DFT results

[r²SCAN] MoFe2B4, (001) film, about 12 Å thick, with Os for the outermost Fe: density of states within about 0.2 eV of the Fermi level = 0.370 states/eV per atom, spin polarisation near the Fermi level = -29.52 %, largest spin moment on one atom = 0.993 μB
[DFT-LDA] TaSnSe4 (P2/m, #10), sheet, 2 layers: density of states within about 0.2 eV of the Fermi level = 0.410 states/eV per atom
[GGA-PBE] Li4Mg2AuGa (R3m, #160), (11-20) slab, 4.6 Å film (remark: doubtful): density of states within about 0.2 eV of the Fermi level = 0.307 states/eV per atom
[GGA-PBE] HfWO4 (Cmmm), (010) surface, 3.5 Å film: density of states within about 0.2 eV of the Fermi level = 0.484 states/eV per atom
[BLYP] LuAl3 (P63/mmc), (0001) surface, 4.6 Å film (remark: doubtful): density of states within about 0.2 eV of the Fermi level = 0.441 states/eV per atom
[r²SCAN] SrSnP (P4/nmm, #129), (100) slab, 10.8 Å film (remark: doubtful: the k-mesh, or the interpolation on it, may be too coarse): density of states within about 0.2 eV of the Fermi level = 0.362 states/eV per atom
[r2SCAN+D3(BJ)] Ga-I, (010) slab, 15.3 Å film: density of states within about 0.2 eV of the Fermi level = 0.464 states/eV per atom
[GGA-PBEsol] TaNbN2 (P-6m2), (11-20) surface, 8.9 Å film: density of states within about 0.2 eV of the Fermi level = 0.545 states/eV per atom
[r2SCAN+rVV10] Li2Pt3B (P4_332, #212), (001) slab, 8.4 Å film: density of states within about 0.2 eV of the Fermi level = 0.321 states/eV per atom
[GGA-PBEsol] PdNiInSb, (100) film, about 7 Å thick (on the ordered crystal's own axes), with Ga for the outermost In: density of states within about 0.2 eV of the Fermi level = 0.437 states/eV per atom
[r²SCAN] TaNbC2 (C2/m): density of states within about 0.2 eV of the Fermi level = 0.332 states/eV per atom
[GGA-PBE] Ti3Pd5 (P4/mmm, #123), (110) slab, 11.7 Å film: density of states within about 0.2 eV of the Fermi level = 0.858 states/eV per atom
[WC] face-centered cubic Al, (111) slab, 14.0 Å film: density of states within about 0.2 eV of the Fermi level = 0.466 states/eV per atom
[PBE+D3(BJ)] Na2Zn (I4/mcm), (101) surface, 9.0 Å film (remark: doubtful): density of states within about 0.2 eV of the Fermi level = 0.541 states/eV per atom
[GGA-PBE] hexagonal MoP, (11-20) slab, 11.4 Å film: density of states within about 0.2 eV of the Fermi level = 0.719 states/eV per atom
[r²SCAN] YTi2Ga4 (I4/mmm, #139): density of states within about 0.2 eV of the Fermi level = 0.658 states/eV per atom
[SCAN] Ta3Ge2Si4, (001) film, about 13 Å thick ({0001} on the underlying hexagonal axes), with Pt for the outermost Si: density of states within about 0.2 eV of the Fermi level = 0.562 states/eV per atom
[GGA-PBEsol] Mn2AuAl (Pmmm, #47): density of states within about 0.2 eV of the Fermi level = 0.812 states/eV per atom, mean Fermi velocity = 3.056 10⁵ m/s, spin polarisation near the Fermi level = -46.28 %, largest spin moment on one atom = 2.922 μB
[optB86b-vdW] MnCoAl2, (110) film, about 8 Å thick: density of states within about 0.2 eV of the Fermi level = 0.833 states/eV per atom, spin polarisation near the Fermi level = -7.69 %, largest spin moment on one atom = 2.765 μB
[DFT-LDA] rutile VO2, (001) slab, 8.2 Å film: density of states within about 0.2 eV of the Fermi level = 0.509 states/eV per atom
[GGA-PBE] Ta2MoCo (Fm-3m, #225), (110) slab, 4.4 Å film: density of states within about 0.2 eV of the Fermi level = 1.304 states/eV per atom
[MS2] ZrC, (001) film, about 9 Å thick: density of states within about 0.2 eV of the Fermi level = 0.137 states/eV per atom
[optB88-vdW] TaNbC (P3m1, #156): density of states within about 0.2 eV of the Fermi level = 0.296 states/eV per atom
[r²SCAN] tetragonal GeAs, (100) slab, 5.6 Å film: density of states within about 0.2 eV of the Fermi level = 0.476 states/eV per atom